Simulation summary

When a cobalt(0001) contact to single-layer phosphorene is calculated with r2SCAN+rVV10 (remark: the sheet didn't stay whole), the unrelaxed work of separation is 3.44 J/m², the spacing is 1.82 Å, the work function of the contact is 5.06 eV and the change of vacuum level on adding the sheet is -0.464 eV.
We ran r2SCAN+rVV10 on the copper monotelluride (001)/copper indium telluride (001) interface and found that its shortest distance across is 3.62 Å and its interface dipole is -0.208 eV.